formula	symmetry	case	theory	remark	isotropic hyperfine coupling constant a_iso for ¹¹⁵In [MHz]	axial hyperfine parameter b for indium-115 (with A∥ = a + 2b) [MHz]
cubic indium oxide	-	Ir_{In}, charge +1, spin 1/2, on the In site with 6 O at a mean 2.18 Å, about Ci symmetry, nucleus: In with 6 O at 2.13 to 2.26 Å, 3.35 Å from the atom with the most spin, mean of 2 alike	r2SCAN on HSE06 geometries	the isotropic part lacks core polarization	-27.1	0.35
zinc-blende InP	F-43m	O on P's site next to Si on In's site, charge +1, spin 1/2, about Cs symmetry, nucleus: In with 3 P at 2.54 to 2.56 Å, with the most spin, mean of 2 alike	DD-PBE0 on HSE06 geometries	this charge is never the stable one; the isotropic part lacks core polarization	859	65.3